Computed values

Task: estimate the rev-vdW-DF2 result for the reaction Rh(CH2CHCH2)3* → Rh(CH2CHCH2)2* + CH2CHCH2* on Rh(100) (remark: this method missed its lab check; a bond is so stretched that an adsorbate may be little more than its pieces; the path may not begin at the reactant's pose; it probably has a faster way to split; the saddle is mainly another motion than the bond's breaking; the top lies below the separated reactants or products).
Answer: activation barrier from the adsorbed reactant -0.05 eV

Task: estimate the r2SCAN+rVV10//rev-vdW-DF2 result for the reaction Mo(PhEt)2* → Mo(PhEt)* + PhEt* on Mo(321) precovered with 5.4 CO per nm² (1.67 nm² cell, PhEt: ethylbenzene) (remark: the same calculation in rev-vdW-DF2 missed its lab check on clean surfaces' barriers; an adsorbate's ring lies on the surface, and has nearly left its metal).
Answer: activation barrier from the adsorbed reactant 0.52 eV

Q: What does rev-vdW-DF2 give for CH3OH* → CH3O* + H* on acac-precovered Ir(111) (3.1 acac/nm²) (1.61 nm² cell, acac: acetylacetonate) (remark: this method missed its lab check on clean surfaces' barriers; the layer has a lower arrangement that the search missed; the layer rearranges into a higher form than its reference, and a lower one may exist; the search may have missed a lower arrangement of the layer)?
A: The activation barrier from the adsorbed reactant is 0.90 eV and the energy of the transition state relative to the gas-phase reactant is 0.47 eV.

Task: estimate the optB88-vdW//rev-vdW-DF2 result for the reaction Ru(CH2CHCHCH2)(PhEt)* → Ru(CH2CHCHCH2)* + PhEt* on Ru(0001) precovered with 7.5 H per nm² (1.59 nm² cell, PhEt: ethylbenzene) (remark: the same calculation in rev-vdW-DF2 missed its lab check on clean surfaces' barriers; a bond is so stretched that an adsorbate may be little more than its pieces).
Answer: activation barrier from the adsorbed reactant 0.03 eV